1. BiSeCl (P63mc): PET-OMAD-S+D3(BJ) (machine-learned potential) V/N 27.4 Å³/atom
2. wurtzite InP (P63mc): DFT-PBEsol (remark: doubtful) ε(0) 14.3; vs measured: InP (zincblende, F-43m): static permittivity = 12.61 (from oscillator fit, infrared reflectance)
3. barium iron sulfide Ba3Fe2S6 (I4/mmm): DFT-PBEsol (remark: not the ground state) average DOS within approximately ±0.4 eV of the Fermi level 0.677 states/eV per atom, spin polarization near the Fermi level -53.76 %, largest on-site spin moment 3.120 μ_B
4. Ag5Sn intermetallic (C2), under biaxial strain of -2% in the (100) plane: DFT-r2SCAN (remark: without LO-TO splitting) highest phonon wavenumber at q = 0 (without LO–TO splitting) 165 cm^-1
5. HgMoO4 (C2/c), -1.2% biaxial strain in the (100) plane: vdW-DF3-opt1 E_strained − E_unstrained 1.288 meV atom⁻¹, ⟨σ∥⟩ (tension positive) -1.113 GPa
6. LaAg4Ga2 intermetallic (I4/mmm): DFT-r2SCAN intrinsic resistivity at 300 K 36.6 micro-ohm cm
7. ScBS3 (C2/m): PET-OMAD-S (machine-learned potential) formation enthalpy -1.06 eV atom⁻¹
8. Zr2TiMnAl3 intermetallic (P6mm): DFT-PBEsol formation enthalpy -0.30 eV atom⁻¹